Computed values

RPA@PBEsol gives Co$_{2}$MnMo (P4/mmm) (remark: doubtful: it includes the strain energy of another functional's geometry) an enthalpy of mixing ΔH$_{mix}$ from the P4/mmm end members MoCo and MnCo of -33.28 meV atom⁻¹.